Compound; Symmetry; System; Theory; Remark; Result
hexagonal DyFe3B2; P6/mmm, no. 191; -; r²SCAN; doubtful; ΔEf -0.20 eV per atom
tetragonal FeSi5; I4/mcm, no. 140; -; HSE; -; average DOS within approximately ±0.4 eV of the Fermi level 0.342 states/eV per atom
tetragonal MgPd5Al4; P4/mmm, no. 123; -; PET-OMAD-S (machine-learned potential); -; bulk modulus B 133 GPa
tetragonal La2Ir3GaSi4; P-4m2, no. 115; P = 1.5 GPa; GGA-PBEsol; -; cell volume per atom 17.5 Å³ per atom